When LaNiSb (space group P6_3/mmc) is calculated with r²SCAN, the E_form is -0.97 eV per atom.

When K8HBr3Cl4 (space group R-3m) is calculated with r2SCAN+rVV10, the E_form is -1.91 eV per atom.